* La<sub>2</sub>Rh<sub>2</sub>Zn (space group #15), (0 0 1)-oriented surface, slab thickness = 3.8 Å: DFT (PBEsol) work function 2.9 eV
* LiMgRh<sub>2</sub>Zn<sub>2</sub> (space group #1): DFT (r2SCAN) D<sub>calc</sub> 7.359 g cm⁻³, average nearest-neighbor distance 2.599 Å, length of lattice vector a 5.172 Å, lattice parameter b 5.174 Å, length of lattice vector c 6.715 Å, average distance d<sub>avg</sub> from Mg to the 14 nearest atoms 2.814 Å
* In<sub>7</sub>GaAs<sub>5</sub>Sb<sub>3</sub> (space group #6), neutral vacant As site (Va<sub>As</sub>) (site 5 of 5), 32-atom supercell, elemental reference states: DFT (PBEsol) E<sub>form</sub> 2.1 eV
* Pt2Si (space group I4/mmm), Hf substituting for Pt, 1 in 16: DFT (r2SCAN) length of lattice vector a 3.999 Å, length of lattice vector c 5.922 Å, mean dopant–neighbour distance over the 10 closest atoms 2.763 Å, relative variation of the volume per atom 2.196 %
* Ca<sub>4</sub>MgTe<sub>5</sub> (space group #166), (11-20)-oriented surface, slab thickness = 6.6 Å: HSEsol CBM depth below vacuum 2.9 eV
* Cu<sub>2</sub>ZnSiSSe<sub>3</sub> (space group #1), neutral vacant Cu site (Va<sub>Cu</sub>), 40-atom supercell, elemental reference states: DFT (r2SCAN) E<sub>form</sub> 0.4 eV
* CaGeO3 wollastonite (space group P-1), Cd substituting for Ge (site 2 of 3), 1 in 6: DFT (r2SCAN) (remark: doubtful: two programs disagree under PBEsol) largest local magnetic moment (spin contribution) 0.830 μB
* MnAl, slab model of the (100) surface, roughly 8 angstroms thick, using the ordered phase's crystallographic axes: DFT (PBEsol) magnetic moment 1.2 μ_B/atom
* FrRb<sub>2</sub>TaTe<sub>4</sub> (space group #121), (0 0 1)-oriented surface, slab thickness = 9.2 Å: hybrid DFT (HSE06) γ<sub>surf</sub> 0.1 J/m^2
* RhGaSb (space group #216), neutral Ga-on-Sb antisite (Ga<sub>Sb</sub>), 24-atom supercell, elemental reference states: PET-OMAD-S (machine-learned potential) E<sub>form</sub> 0.0 eV
* La<sub>3</sub>Ni<sub>2</sub>N<sub>3</sub>SbP (space group #63): DFT (r2SCAN) electronic density of states near the Fermi level (within about 0.4 eV) 0.315 states/eV per atom, ΔH<sub>mix</sub> relative to La<sub>3</sub>Ni<sub>2</sub>N<sub>3</sub>P<sub>2</sub> (I4/mmm) and La<sub>3</sub>Ni<sub>2</sub>N<sub>3</sub>Sb<sub>2</sub> (I4/mmm) 12.80 meV per atom
* MgY2CoO6 (space group R-3), (11-20) surface, 5.4 Å film: r²SCAN+rVV10 magnetic moment 0.3 μ_B/atom
* Co<sub>6</sub>Cu (space group #12), (0 0 1)-oriented surface, slab thickness = 22.0 Å: DFT (PBEsol) γ<sub>surf</sub> 3.0 J/m^2
* La<sub>4</sub>Ir<sub>4</sub>Zn<sub>3</sub>Pd (space group #10): DFT (r2SCAN) compression modulus 125 GPa
* Sr<sub>2</sub>Pt<sub>2</sub>GaAl (space group #15), neutral Al self-interstitial (Al<sub>i</sub>), supercell of 24 atoms: DFT (PBEsol) electronic density of states near the Fermi level (within about 0.4 eV) 0.552 states/eV per atom
* IrNiSi (space group #216), (1 1 0)-oriented surface, slab thickness = 11.5 Å: hybrid DFT (HSE06) work function 5.0 eV